First-principles data

Y2TaNbO8 in P1, triclinic was studied in DFT (r2SCAN) (remark: doubtful: it includes the strain energy of another functional's geometry), where its enthalpy of mixing ΔH_mix from the P21 end members YNbO4 and YTaO4 equals 0.131 meV/atom.